Simulation summary

formula & case & method & remark & isotropic ¹⁷O hyperfine constant a_iso [MHz] & principal ¹⁷O hyperfine coupling constant of smallest magnitude [MHz] & ¹⁷O hyperfine coupling Ayy (intermediate-magnitude principal value) [MHz] & largest-magnitude principal component of the oxygen-17 hyperfine interaction [MHz] \\
\hline
low-density amorphous structure of InGaZnO4 at 5.53 grams per cubic centimetre & O atom (neighbours In at 2.13 Å (which has 4 O), In at 2.21 Å (4 O), In at 2.28 Å (5 O), In at 2.29 Å (6 O); 3.08 Å from the defect) at an O vacancy (charge +1; the missing O was bonded to 4 In; nearest metals In at 2.2 Å, In at 2.3 Å, In at 2.5 Å, In at 2.5 Å and Ga at 3.5 Å) & HSE06 on r2SCAN geometries & not checked against measurements; a learned potential made the glass; this form is never the stable one in HSE06 & -104 & -85.0 & -86.0 & -141 \\
amorphous Ga2O3 (a-Ga2O3) & O atom (neighbours Ga at 1.85 Å (which has 4 O), Ga at 1.86 Å (4 O), Ga at 1.91 Å (3 O); 2.91 Å from the defect) at an O vacancy holding one H (charge 0; as H on metal; the missing O was bonded to 3 Ga; nearest metals Ga at 1.8 Å, Ga at 2.0 Å, Ga at 2.2 Å, Ga at 3.2 Å and Ga at 3.3 Å) & r²SCAN & not checked against measurements; a learned potential made the glass; this form is never the stable one in HSE06 & -97.0 & -89.0 & -90.0 & -113 \\